InAlP2 in the P-4m2 structure with 3.12% substitution of In by Cd (3.4×10²⁰ cm⁻³), ordered alloy, periodic array of neutral dopants, at the undoped r2SCAN lattice, no spin-orbit coupling / r2SCAN (remark: not checked against measurements) / shift caused by doping in the lowest of the levels split from the top of the valence band -0.247 eV / spectral weight of the lowest sublevel of the split valence band edge 12 % / valence band edge shift due to doping (second split component from the bottom) 0.070 eV / spectral weight in the next-to-lowest level arising from valence band edge splitting 88 %
gaseous Mo(CO)4(CNMe), name: tetracarbonyl(methyl isocyanide)molybdenum / binary-encounter-Bethe (BEB) theory on G0W0 levels//ωB97X-D3(BJ) (remark: not checked against measurements) / peak total electron-impact ionisation cross-section 26.0 Å² / electron energy at which the ionization cross section peaks 80 eV